First-principles data

crystal  symmetry  system  functional  result
YGaAl3N5  Imm2, No. 44  -  DFT-LDA  effective mass of electrons 0.50 m0
MgCd3F8  Immm, No. 71  -  SevenNet-l3i5+D3(BJ) (machine-learned potential)  volume per atom 15 A^3/atom
In3Al2AsSb4  R3m  -2% biaxial strain in the (10-10) plane  DFT (PBEsol)  relative change in the (10-10) interplanar spacing 1.625 %
CdZn5SSe5  Pm, No. 6  -  DFT (PBEsol)  volume per atom 23 A^3/atom